| crystal | symmetry | case | method | remark | result | measured |
|---|---|---|---|---|---|---|
| Al₂GaInP₄ | No. 160 | (112̄0) facet, 9.8 Å thick | DFT (r2SCAN) | doubtful: it includes the strain energy of another functional's geometry | surface formation energy 0.87 J m-2 | - |
| CsCrS2 | R-3m | (11-20) surface, 7.3 Å film | SCAN | - | ionization energy 3.25 eV | - |
| B2 CoGa | No. 221 | (1 1 0) facet, 4.1 Å thick | DFT-PBEsol | doubtful: it includes the strain energy of another functional's geometry | surface formation energy 1.96 J m-2 | - |
| MoN₂Zr | No. 187 | - | DFT-PBEsol | without LO-TO splitting | top zone-centre optical mode 569 cm-1 | - |
| AsCu₆SbSe₈ | No. 38 | - | MS2 | doubtful: it includes the strain energy of another functional's geometry | E_form -0.09 eV per atom | - |
| 1T-PtSSe | - | ultrathin sheet, 3-layer stack | PBE+D3(BJ) | doubtful | workfunction 5.61 eV | - |
| K₂PPb₂Sb | No. 156 | - | HSE06@PBE | doubtful: the step to a band edge, which was taken from another method's bands, may not hold here | calculated electronic band gap 0.52 eV | - |
| Ga4SeS3 | P1 | Zn substituting for Ga (site 2 of 4), 1 in 16 | PBE+D3(BJ) | - | a-axis lattice constant 3.678 Å; b 6.369 Å; lattice parameter c 7.925 Å; average bond length at the dopant site (4 nearest neighbors) 2.409 Å; per-atom volume change ΔV/V_0 -0.985 % | - |
| ordered Cs₀.₅K₁.₅Se₃ | No. 8 | - | DFT-PBE | - | m_e* 0.54 m₀ | - |
| Cd₄S₂SeTe | No. 8 | (0 1 0) facet, 6.4 Å thick | DFT-PBEsol | - | ionization energy 5.73 eV | - |
| hexagonal WC | P-6m2 | (11-20) surface, 10.2 Å film | DFT-PBE | - | workfunction 4.65 eV | WC (P-6m2): work function = 3.7 eV |
| B₂MgO₆Sr₂ | No. 12 | - | DFT-PBEsol | - | shortest interatomic distance 1.375 Å | - |
| AuMn | No. 221 | neutral Mn antisite on the Au site, 32 atoms/cell | DFT-PBEsol | - | average DOS within approximately ±0.4 eV of the Fermi level 0.684 states/eV per atom; spin polarization ratio near the Fermi energy -10.91 %; total spin moment per cell 3.863 μB; maximum atom-resolved spin moment 3.766 μB | - |
| zincblende cadmium sulfide | - | - | hybrid DFT (HSE06) | - | calculated electronic band gap 2.21 eV | band gap = 2.4 eV (sphalerite) |
| GaIn₂Sb₃ | No. 44 | (1 0 0) facet, 6.8 Å thick | hybrid DFT (HSE06) | - | ionization energy 4.97 eV | - |
| Al₂Ga₅InP₆Sb₂ | No. 6 | - | DFT-PBEsol | - | mixing enthalpy with respect to R3m In₃AlP₃Sb and R3m Ga₃AlP₃Sb 23.85 meV atom⁻¹ | - |
| 2H-niobium disulfide | - | - | DFT (LDA) | - | average DOS within approximately ±0.2 eV of the Fermi level 0.870 states/eV per atom | - |
| lonsdaleite (C) | P63/mmc | - | revPBE | - | calculated electronic band gap 3.37 eV | C (phase not stated): band gap = 5.5 eV (293 K, insulating carbon) |
| Co₂Fe₃Ni | No. 164 | Pt substitutional on Ni, sublattice concentration 1/6 | PW91 | - | average DOS within approximately ±0.4 eV of the Fermi level 0.962 states/eV per atom; spin polarization ratio near the Fermi energy -71.21 %; total spin moment per cell 76.14 μB; maximum atom-resolved spin moment 2.881 μB | - |
| AsNRu | No. 31 | - | DFT-PBEsol | - | average volume per atom 12.3 A^3/atom | - |
| WReS3Te | P21/m | Se substituting for S (site 3 of 3), 1 in 12 | r2SCAN+rVV10 | - | a-axis lattice constant 5.689 Å; b 3.208 Å; lattice parameter c 13.21 Å; average bond length at the dopant site (3 nearest neighbors) 2.526 Å; per-atom volume change ΔV/V_0 0.646 % | - |
| scacchite (MnCl2) | R-3m | sheet, 2 layers | rev-vdW-DF2 | not the ground state | cleavage energy E_cl 0.21 J m-2 | - |
| GePdPt | No. 6 | - | DFT (r2SCAN) | - | average DOS within approximately ±0.4 eV of the Fermi level 0.222 states/eV per atom | - |
| Cs₂O (cesium oxide) | No. 166 | (112̄0) facet, 10.7 Å thick | DFT-PBE | - | surface formation energy 0.16 J m-2 | - |
| TiRuO4 | Cmmm | (010) surface, 9.9 Å film | PET-OMat-S (machine-learned potential) | - | surface formation energy 0.57 J m-2 | - |
| GeS2 | P42/nmc | sheet, 4 layers | HSE06@PBE | - | CBM depth below vacuum 4.13 eV | - |
| AlBiGaO₆Y | No. 146 | - | MACE-MPA-0 (machine-learned potential) | - | bulk modulus B_0 134 GPa | - |
| Cu (copper) | - | thin film exposing the (111) face, t ≈ 10 Å, outermost Cu atoms replaced with Ni | revPBE | - | workfunction 4.96 eV | - |
| CrMo₂O₁₂W | No. 75 | - | DFT (r2SCAN) | doubtful: it includes the strain energy of another functional's geometry | mixing enthalpy with respect to P4cc WMoO₆ and P4cc CrMoO₆ 23.88 meV atom⁻¹ | - |
| CHfNZr | No. 31 | (1 0 0) facet, 9.7 Å thick | DFT-PBEsol | doubtful: it includes the strain energy of another functional's geometry | surface formation energy 2.97 J m-2 | - |
| GaInO₃ | No. 148 | (0001) facet, 19.1 Å thick | DFT-PBEsol | - | ionization energy 6.20 eV | - |
| CHfN₂Ti₂ | No. 71 | Bi substitutional on Ti, with 10% bismuth | DFT (r2SCAN) | - | average DOS within approximately ±0.4 eV of the Fermi level 0.312 states/eV per atom | - |